At the r²SCAN+rVV10 level, Tl2PbGeS4 (P21/c) shows a Ge–S nearest-neighbor distance of 2.18 angstrom, a Pb–S nearest-neighbor distance of 2.82 angstrom and a Tl–S nearest-neighbor distance of 3.05 angstrom. According to r2SCAN meta-GGA, CoRuAs4 (P2/m) has an elastic stiffness constant C11 of 309 GPa, an elastic stiffness constant C12 of 111 GPa, an elastic stiffness constant C13 of 79.3 GPa, an elastic stiffness constant C22 of 223 GPa, an elastic stiffness constant C23 of 47.3 GPa and an elastic stiffness constant C33 of 364 GPa. At the r2SCAN meta-GGA level, Ba3Cu2Sn4 (C2/m) shows an occupation n_5p per Ba atom of 6.0, an occupied Ba 5p band centre relative to EF of -13.71 eV, an occupation n_3d per Cu atom of 9.8, an occupied Cu 3d band centre relative to EF of -2.69 eV, an occupation n_5s per Sn atom of 1.6 and an occupied Sn 5s band centre relative to EF of -7.08 eV. According to r2SCAN meta-GGA, Sr2ZnGa7 (P-4m2) has an absorptive part of the interband relative permittivity at 3 eV of 21 and an absorptive part of the interband relative permittivity at 5 eV of 5.3. At the r²SCAN+U+rVV10 level, monoclinic WTl₂CsCl₈ (P2/m, No. 10) shows a cell volume per atom of 30.8 Å3/atom. At the r²SCAN+rVV10 level, cubic Ca₃SrSb₃ (P2₁3, No. 198) shows a K0 of 41 GPa. According to r2SCAN meta-GGA, rhombohedral Ga₄CuIr₂Sr (R-3m, No. 166) has a shear modulus G of 32.9 GPa, a modulus of elasticity in tension of 87.7 GPa, a ν of 0.34, a ρ_calc of 9.42 g/cm^3, a B of 81.7 GPa and a universal elastic anisotropy index of 4.7. At the r²SCAN+U level, triclinic W₄MgSr₆O₁₈ (P1, No. 1) shows an elastic stiffness constant C45 of 3.8 GPa, an elastic stiffness constant C46 of 2.3 GPa and an elastic stiffness constant C56 of -4.0 GPa. According to r²SCAN+rVV10, C7H5FN2S (P21/c) has a splitting of the top two valence bands of 0.00 eV. According to r²SCAN shifted to the HSE06 gap, tetragonal ScKCl₂F₂ (P4/mmm, No. 123) has a direct absorption onset at α = 1 μm⁻¹ of 6.14 eV, a theoretical absorption onset relative to the band gap of 0.04 eV, a direct absorption onset at α = 10 μm⁻¹ of 6.19 eV, a direct optical absorption coefficient α at λ = 589 nm of 0.00 per μm and an ideal solar conversion efficiency of a 0.5 micron thick PV cell without phonon-assisted absorption of 0.0 %. According to r2SCAN meta-GGA, orthorhombic Cr₄Mo₃W (Pmmm, No. 47) has a maximum ρλ over the transport axes of 9.50 ×10⁻¹⁶ Ω m² and a degree of transport spin polarisation of -23 %. Experiment gives Tl2GeTe5 (P4/mbm) a band gap of 0.17 eV (Seebeck curve shape). At the HSE06 hybrid DFT level, tetragonal Tl₂GeTe₅ (P4/mbm, No. 127) shows a theoretical minimum direct energy gap of 0.19 eV. According to r2SCAN meta-GGA, monoclinic CmTiO₄ (P2/c, No. 13) has a cell volume per atom of 12.1 Å3/atom. At the r2SCAN meta-GGA level, Ni7Si3 (C2/m) shows an absorptive part of the interband relative permittivity at 3 eV of 9.9 and an absorptive part of the interband relative permittivity at 5 eV of 7.9. According to r²SCAN+rVV10, triclinic C₁₀H₆Cl₄GaNSe₂ (P-1, No. 2) has a Ga quadrupolar coupling constant CQ (absolute value) of 8.01 MHz and a Ga NQR frequency ν_NQR (highest line) of 4.10 MHz. According to r2SCAN meta-GGA, tetragonal Ir₄ScGe₂ (P4₂/mnm, No. 136) has a Bader volume averaged over Sc sites of 11.7 Å^3, a Bader volume averaged over Ir sites of 18.5 Å^3 and a Bader volume averaged over Ge sites of 13.2 Å^3. At the r2SCAN meta-GGA level, cubic Co₆Y₁₂Ca (Im-3, No. 204) shows an enthalpy of formation of -0.01 eV per atom. At the r2SCAN meta-GGA level, monoclinic Cu₃TeS₂ (C2/m, No. 12) shows a cell volume per atom of 19.1 Å3/atom. According to r²SCAN+U+rVV10, rhombohedral AuMnAg₂Br₆ (R3, No. 146) has a cell volume per atom of 26.2 Å3/atom. At the r2SCAN meta-GGA level, cubic OsTcWSc (F-43m, No. 216) shows a volume-specific absorption cross-section σ_abs/V of a small sphere in H₂O (400–700 nm) of 5.7 μm²/μm³ and a volume-specific absorption cross-section σ_abs/V of a small sphere in H₂O (700–1350 nm) of 2.9 μm²/μm³. According to r2SCAN meta-GGA, CaB4O6F2 (P-1) has an effective mass of electrons at an angle of 4° to the normal of the ab plane of 0.52 m_0, an electron m* at 8° relative to the a axis of 0.75 m_0 and a conduction-band effective mass 14° off the ac-plane normal of 0.79 m_0. According to r2SCAN meta-GGA, ScMoMn4 (F-43m) has a cell volume per atom of 15.1 Å3/atom. According to r²SCAN shifted to the HSE06 gap, tetragonal W₄LuNa₅O₁₆ (I4₁/a, No. 88) has a static index of refraction (electronic only) of 1.85, an electronic part of the relative permittivity (εel) of 3.42, a refractive index at 589 nm of 1.88, a double refraction at long wavelengths of 0.003, an optical anisotropy Δn (589 nm) of 0.004 and an Abbe coefficient of 38. At the r2SCAN meta-GGA level, tetragonal Zn₂Ag₅Ca₂ (P4/mmm, No. 123) shows a lightness (L*) of 91, a CIELAB a* of 1, a b* of 3 and a C* value in CIELAB color space of 3. At the r²SCAN+rVV10 level, tetragonal BeCdBr₄ (P-42c, No. 112) shows an electric field gradient (EFG) Vzz at cadmium nuclei of 1.12 ×10²¹ V/m², an EFG asymmetry (Cd) of 0.00, an electric field gradient (EFG) Vzz at beryllium nuclei of 0.031 ×10²¹ V/m², an EFG asymmetry (Be) of 0.98, a Be quadrupolar coupling constant CQ (absolute value) of 0.040 MHz and a Be NQR frequency ν_NQR (highest line) of 0.023 MHz. According to r2SCAN meta-GGA, trigonal Zn₂SeS (P3m1, No. 156) has a ∂Eg/∂p of 55.2 meV/GPa, a theoretical band gap volume deformation potential of -3.90 eV, a theoretical V(∂Eg^dir/∂V) of -3.90 eV and a B of 70.7 GPa. At the r2SCAN meta-GGA level, monoclinic IrInCu₂O₆ (C2/c, No. 15) shows a cell volume per atom of 11.7 Å3/atom. According to r2SCAN meta-GGA, the 119Sn Mössbauer spectrum of tetragonal Sn₃Pd₄Sr₂Si (P-4m2, No. 115) has a mean isomer shift δ with respect to CaSnO₃ or SnO₂ of 1.84 mm/s. According to r2SCAN meta-GGA, hexagonal RuTi₆Sb₂ (P-62m, No. 189) has an enthalpy of formation of -0.47 eV per atom. At the r2SCAN meta-GGA level, tetragonal Cu₂Pt₉Nb (P4/mmm, No. 123) shows an absorptive part ε2 of the interband dielectric function averaged from 800 to 2500 nm of 57. According to r²SCAN+rVV10, tetragonal Ca₅TeSe₄ (I4/m, No. 87) has an electron band mass of 0.40 m_0. According to r2SCAN meta-GGA, Ni2Cu7Zn3 (I4/mmm) has a Bader volume averaged over Ni sites of 11.9 Å^3, a Bader volume averaged over Cu sites of 11.7 Å^3 and a Bader volume averaged over Zn sites of 11.4 Å^3.